{"compound": "HfTi2Ni2Pd2As4", "space_group": "Pm, monoclinic", "method": "r²SCAN", "volume [Å³/atom]": 15.9}
{"compound": "Rb2CaCeO4", "space_group": "P2/m, monoclinic", "method": "HSE", "calculated least direct gap [eV]": 4.09, "calculated band gap with spin-orbit coupling [eV]": 3.98}
{"compound": "Ba2N2Se", "space_group": "C2/c, monoclinic", "method": "r²SCAN+rVV10", "mean Bader basin volume (Ba) [Å³]": 27.2, "mean Bader basin volume (N) [Å³]": 16.5, "mean Bader basin volume (Se) [Å³]": 40.0}
{"compound": "Sc5CuIn3", "space_group": "P6_3/mcm, hexagonal", "method": "r²SCAN", "permittivity at 633 nm (ε1)": -5.0, "permittivity at 633 nm (ε2)": 11}
{"compound": "ordered AuI0.25Cl0.75", "space_group": "Cmm2, orthorhombic", "method": "r²SCAN+rVV10", "hole mass (along a) [m_e]": 0.40, "hole mass (along b) [m_e]": 0.58, "hole mass (along c) [m_e]": 15}
{"compound": "Pd2Ge", "space_group": "I4/mmm, tetragonal", "method": "r²SCAN", "calculated band gap [eV]": 0.00}
{"compound": "Al2SnTe", "space_group": "I-42d, tetragonal", "method": "r²SCAN+rVV10", "electrons per atom (filled shells, Al 3p)": 1.9, "electrons per atom (filled shells, Sn 5s)": 1.2, "band centre from the valence band top (filled shells, Sn 5s) [eV]": -7.31, "electrons per atom (filled shells, Sn 5p)": 3.0, "band centre from the valence band top (filled shells, Sn 5p) [eV]": -1.89, "electrons per atom (filled shells, Te 5s)": 1.6}
{"compound": "La5Pd2Au5", "space_group": "C2/m, monoclinic", "method": "r²SCAN", "reflectance (450 nm) [%]": 37, "reflectance (550 nm) [%]": 47, "reflectance (633 nm) [%]": 57, "reflectance (650 nm) [%]": 59}
{"compound": "Sc4Al3Ge", "space_group": "Pmm2, orthorhombic", "method": "r²SCAN", "mean interband ε2 from 800 to 2500 nm": 26}
{"compound": "C8H10FN3O5", "space_group": "P21", "method": "r²SCAN+rVV10", "mean electron effective mass [m_e]": 7.20}
{"compound": "CaMg9Zn2", "space_group": "I4_1/amd, tetragonal", "method": "r²SCAN", "bulk modulus [GPa]": 40}
{"compound": "ScMgZr2O", "space_group": "P4/mmm, tetragonal", "method": "r²SCAN", "interband ε2 (0.5 eV)": 54, "interband ε2 (0.75 eV)": 31, "interband ε2 (1 eV)": 28, "interband ε2 (1.25 eV)": 25, "interband ε2 (1.5 eV)": 19, "interband ε2 (2 eV)": 17}
{"compound": "Sc6Ni2In", "space_group": "Immm", "method": "r²SCAN", "absorption of a small sphere in water (400 to 700 nm) [μm²/μm³]": 18, "absorption of a small sphere in water (700 to 1350 nm) [μm²/μm³]": 5.0}
{"compound": "ordered Mg0.75Zn0.25Pd3", "space_group": "P4/mmm, tetragonal", "method": "r²SCAN", "resistivity times mean free path along worst axis [×10⁻¹⁶ Ω m²]": 9.75}
{"compound": "GdTbO2Se", "space_group": "P3m1", "method": "r²SCAN", "mean electron effective mass [m_e]": 0.88}
{"compound": "TlSn2Br5", "space_group": "I4/mcm, tetragonal", "method": "r²SCAN+rVV10 shifted to the HSE06 gap", "onset of direct absorption at 1 per μm [eV]": 3.23, "calculated onset above band gap [eV]": 0.25, "onset of direct absorption at 10 per μm [eV]": 3.31, "direct absorption at 589 nm [per μm]": 0.00, "efficiency of an ideal solar cell 0.5 μm thick by direct absorption [%]": 2.5}